DFT results

Ni, (001) facet, d_slab = 8.7 Å; PBE; work function Φ: 4.95 eV; vs lab value: work function 5.22 eV ((001) face)
W2MoSi6 in C222, (001) facet, d_slab = 13.2 Å; PBEsol; work function Φ: 4.35 eV